Simulation summary

C12H13CdNO6S2 (P21, No. 4) / r2SCAN+rVV10 shifted to the HSE06 gap / RI (long-wavelength limit): 1.72 / high-frequency dielectric constant: 2.96 / index of refraction at 589 nm: 1.75 / long-wavelength birefringence: 0.134 / Δn at 589 nm: 0.153 / Abbe number (νd): 33
Lu3CuO6 (P-1, No. 2) / DFT (r2SCAN) / 2p orbital population per O atom (occupied states): 4.9 / DOS-weighted average of E − E_VBM over occupied O 2p states: -2.59 eV
Hf2TiGa (P4/mmm, No. 123) / DFT (r2SCAN) / electric field gradient (EFG) Vzz at hafnium nuclei: -8.28 ×10²¹ V/m² / quadrupole asymmetry parameter for hafnium: 0.17 / modulus of the hafnium nuclear quadrupole coupling e²Qq/h: 675 MHz / highest zero-field quadrupole resonance frequency of the Hf nuclei: 144 MHz / electric field gradient (EFG) Vzz at titanium nuclei: -3.86 ×10²¹ V/m² / quadrupole asymmetry parameter for titanium: 0.06
Ca12P6N (R-3, No. 148) / r2SCAN+rVV10 / volume: 26.6 Å³/atom